Simulation summary

[HSE06] La2Sc2Ge2N (I4/mmm): elastic stiffness constant C33 = 159.8 GPa, elastic stiffness constant C44 = 44.91 GPa, Voigt-Reuss-Hill Poisson ratio ν_VRH = 0.222, polycrystalline longitudinal sound velocity = 5.389 km/s, v_t (polycrystal) = 3.221 km/s, Θ_D (elastic) = 378.4 K
[LDA] Sn9Si (R3m): elastic stiffness constant C33 = 99.23 GPa, elastic stiffness constant C44 = 26.83 GPa, Voigt-Reuss-Hill Poisson ratio ν_VRH = 0.249, empirical-model Hv = 4.422 GPa, polycrystalline longitudinal sound velocity = 3.893 km/s, v_t (polycrystal) = 2.250 km/s
[PBEsol] Sn4GeTe5 (I4, #79): elastic stiffness constant C33 = 112.3 GPa, elastic stiffness constant C44 = 12.00 GPa, Voigt-Reuss-Hill Poisson ratio ν_VRH = 0.240, polycrystalline longitudinal sound velocity = 3.504 km/s, v_t (polycrystal) = 2.048 km/s, Θ_D (elastic) = 217.2 K [experimental value: Sn0.8Ge0.2Te (alloy, NaCl type, Fm-3m): Debye temperature = 130 K (powder, effective value for Sn atoms, cubic phase, p-type, Mössbauer recoilless fraction)]
[PBEsol] Al6CuIrTi (P4mm, #99): elastic stiffness constant C33 = 184.0 GPa, elastic stiffness constant C44 = 55.45 GPa, Voigt-Reuss-Hill Poisson ratio ν_VRH = 0.281, polycrystalline longitudinal sound velocity = 5.976 km/s, v_t (polycrystal) = 3.299 km/s, Θ_D (elastic) = 423.7 K
[HSE06] Mg3Ba2Ge (R-3m, #166): elastic stiffness constant C33 = 48.34 GPa, elastic stiffness constant C44 = 18.02 GPa, Voigt-Reuss-Hill Poisson ratio ν_VRH = 0.248, polycrystalline longitudinal sound velocity = 3.667 km/s, v_t (polycrystal) = 2.122 km/s, Θ_D (elastic) = 225.3 K
[PBEsol] Ra4As3PH4 (R3m, #160): elastic stiffness constant C33 = 36.54 GPa, elastic stiffness constant C44 = 21.63 GPa, highest Γ-point phonon frequency of the simulation cell = 2106 1/cm, excess enthalpy over a mechanical mixture of R3m RaAsH and R3m RaPH = 1.859 meV per atom, Voigt-Reuss-Hill Poisson ratio ν_VRH = 0.279, polycrystalline longitudinal sound velocity = 2.929 km/s
[PBEsol] AgLi2Y3 (P4/mmm, #123): elastic stiffness constant C33 = 55.62 GPa, elastic stiffness constant C44 = 31.29 GPa, direction-averaged ω_p = 3.641 eV, in-plane Drude plasma frequency = 3.938 eV, c-axis Drude plasma frequency = 2.958 eV, product of resistivity and electron mean free path, averaged over directions = 14.50 10⁻¹⁶ Ω m²
[PBEsol] Zr3C2N (P-3m1, #164): elastic stiffness constant C33 = 469.5 GPa, elastic stiffness constant C44 = 192.4 GPa, Voigt-Reuss-Hill Poisson ratio ν_VRH = 0.202, polycrystalline longitudinal sound velocity = 8.414 km/s, v_t (polycrystal) = 5.144 km/s, Θ_D (elastic) = 729.6 K
[PBEsol] ScLuO2S (P4mm, #99): elastic stiffness constant C33 = 165.9 GPa, elastic stiffness constant C44 = 11.27 GPa, Voigt-Reuss-Hill Poisson ratio ν_VRH = 0.360
[PBEsol] AlPt2Zr2Sb (I-42d, #122): elastic stiffness constant C33 = 219.1 GPa, elastic stiffness constant C44 = 72.73 GPa, Voigt-Reuss-Hill Poisson ratio ν_VRH = 0.306, polycrystalline longitudinal sound velocity = 4.891 km/s, v_t (polycrystal) = 2.587 km/s, Θ_D (elastic) = 314.9 K
[PBEsol] AlAu5Hf (P4/mmm, #123): elastic stiffness constant C33 = 191.2 GPa, elastic stiffness constant C44 = 35.03 GPa, Voigt-Reuss-Hill Poisson ratio ν_VRH = 0.409, polycrystalline longitudinal sound velocity = 3.446 km/s, v_t (polycrystal) = 1.354 km/s, Θ_D (elastic) = 174.6 K
[PBEsol] GaTi2Sb3 (P-4m2, #115): elastic stiffness constant C33 = 206.9 GPa, elastic stiffness constant C44 = 72.12 GPa, Voigt-Reuss-Hill Poisson ratio ν_VRH = 0.201, polycrystalline longitudinal sound velocity = 5.221 km/s, v_t (polycrystal) = 3.194 km/s, Θ_D (elastic) = 388.6 K